First-principles data

| Compound | Space group | Case | Method | Remark | Result |
|---|---|---|---|---|---|
| TiAlTa2C4 | P2/m | neutral tantalum vacancy (site 2 of 2), 32-atom simulation cell | rev-vdW-DF2 | - | density of states within about 0.4 eV of the Fermi energy 0.237 states/eV per atom |
| Au2Ag7InSn2 | Amm2 | neutral silver-on-gold antisite defect, pure-element reservoirs, 36-atom supercell | HSE06 hybrid DFT | doubtful: it includes the strain energy of another functional's geometry | defect formation enthalpy ΔHf 0.1 eV |
| NiSi2 | Fm-3m | lead-for-nickel substitution, 1 out of 16 | r²SCAN+rVV10 | - | density of states within about 0.4 eV of the Fermi energy 0.329 states/eV per atom |
| NaAg2Cl3 | I4/mmm | (110) surface, 11.0 Å film | DFT-LDA | - | ionization potential (IP) 5.8 eV |
| rock-salt ZrN | - | antimony-for-zirconium substitution, 1 out of 16 | SevenNet-0 (machine-learned potential) | - | energy of substitution 6.1 eV |
| Ta6IrRh | Pm-3 | - | r2SCAN meta-GGA | - | density of states within about 0.4 eV of the Fermi energy 0.536 states/eV per atom; energy relative to the composition-weighted average of Ta3Ir and Ta3Rh in their Pm-3n forms 0.845 meV/atom |
| SrCa5S6 | C2/m | Bi substituting for S (site 1 of 2), 1 in 18 | SCAN+rVV10 | doubtful: the run may have ended in a false, metastable or unconverged electronic or spin state | highest spin magnetic moment among all atomic sites 0.329 Bohr magnetons |
| Cr4Ni | Fmmm | (010) face, 3.9 Å thin film | HSE06 hybrid DFT | doubtful: it includes the strain energy of another functional's geometry | specific surface energy 3.1 J m⁻² |
| elpasolite Rb2NaInF6 | - | - | DSH | - | calculated widest band gap in the vicinity of the Fermi level 11.80 eV; calculated HOMO-LUMO gap 11.80 eV |
| CaLa2SnN | P2/m | phosphorus-for-nitrogen substitution, 1 out of 6 | DFT-LDA | - | density of states within about 0.4 eV of the Fermi energy 0.537 states/eV per atom |
| CsHSe | P2_1/m | (010) face, 11.1 Å thin film | r2SCAN meta-GGA | - | ionization potential (IP) 4.5 eV |
| CaSc2MoO6 | R3 | hydrogen-for-oxygen substitution (4-fold site), 1 out of 24 | HISS | - | calculated HOMO-LUMO gap 2.594 eV; total spin magnetic moment of the cell 9 Bohr magnetons; highest spin magnetic moment among all atomic sites 1.929 Bohr magnetons |
| Sr3CaAg4 | P4/mmm | In substituting for Ag, 1 in 16 | r2SCAN meta-GGA | - | density of states within about 0.4 eV of the Fermi energy 0.660 states/eV per atom |
| Ta2RuRhGaAl | Amm2 | - | optB88-vdW | doubtful: it includes the strain energy of another functional's geometry | energy relative to the composition-weighted average of Ta2Rh2GaAl and Ta2Ru2GaAl in their P-6m2 forms -15.03 meV/atom |
| CuCoGaO4 | Imma | Mn substituting for Co, 1 in 4 | r2SCAN meta-GGA | not the ground state; doubtful | lattice constant a 5.870 angstrom; unit-cell parameter b 5.869 angstrom; c lattice constant 8.306 angstrom; average nearest-neighbor distance at the 4-coordinate dopant site 1.959 angstrom; atomic volume change ΔΩ/Ω0 0.547 % |
| Li2SrSiO4 | I-42m | neutral silicon-on-lithium antisite defect, pure-element reservoirs, 32-atom supercell | r²SCAN-L | doubtful: it includes the strain energy of another functional's geometry | defect formation enthalpy ΔHf 5.3 eV |
| La2Pd2Au3 | C2/m | neutral palladium vacancy, pure-element reservoirs, 28-atom supercell | r2SCAN meta-GGA | - | defect formation enthalpy ΔHf 1.1 eV |
| YbPdBi | F-43m | - | DFT (PBEsol) | - | volume 24 Å^3/atom |
| BeAs2 | C2/c | - | r2SCAN meta-GGA | - | formation energy per atom -0.2 eV per atom |
| ordered In0.875Ga0.125S | Cm | - | rev-vdW-DF2 | - | volume 26 Å^3/atom |
| stetindite (CeSiO4) | - | (110) face, 4.9 Å thin film | HSE06 hybrid DFT | - | electron affinity 5.0 eV |
| Fe5Co3B8 | Cm | - | OFR2 | - | density of states within about 0.4 eV of the Fermi energy 0.619 states/eV per atom; spin polarisation near the Fermi level -53.51 %; highest spin magnetic moment among all atomic sites 1.291 Bohr magnetons |
| La4GePTe2 | P2/m | neutral tellurium-on-germanium antisite defect, 32-atom simulation cell | DFT-LDA | - | density of states within about 0.4 eV of the Fermi energy 0.362 states/eV per atom |
| HgPbTe2 | P4/mmm | - | DFT (PBEsol) | doubtful | density of states within about 0.4 eV of the Fermi energy 0.462 states/eV per atom |
| Si4C3Ge | Amm2 | neutral germanium vacancy, pure-element reservoirs, 32-atom supercell | r2SCAN meta-GGA | doubtful | defect formation enthalpy ΔHf -0.8 eV |
| MnAlTe4 | P2/m | sheet, 2 monolayers | rev-vdW-DF2 | - | vacuum work function 5.3 eV |
| La2MnAuN | P4/mmm | - | HSE06 hybrid DFT | - | highest spin magnetic moment among all atomic sites 3.684 Bohr magnetons |
| ordered IrIn0.2Al0.8 | P4/mmm | - | DFT (PBEsol) | - | formation energy per atom -0.8 eV per atom |
| Cd4SnGe3As8 | I-4m2 | - | WC | doubtful: it includes the strain energy of another functional's geometry | energy relative to the composition-weighted average of CdGeAs2 and CdSnAs2 in their P-4m2 forms 3.850 meV/atom |
| Ta5S8 | - | W substituting for Ta (site 1 of 3) in a sheet, 1 in 10 | DFT (PBEsol) | - | energy of substitution 1.3 eV |
| V2RhC | P6_3/mmc | (11-20) face, 7.1 Å thin film | HSE06 hybrid DFT | doubtful: it includes the strain energy of another functional's geometry | specific surface energy 3.0 J m⁻² |
| ordered Cs1.5Rb0.5PdH4 | P-4 | - | DFT (PBEsol) | - | G_VRH 5.37 GPa; Hill-averaged Young's modulus 14.22 GPa; max. Γ phonon freq. (computed cell) 1854 cm^-1; energy relative to the composition-weighted average of Cs2PdH4 and Rb2PdH4 in their P42/mnm forms 1.997 meV/atom; Hill-averaged Poisson ratio 0.324; longitudinal wave velocity of the polycrystalline aggregate 2.358 km/s |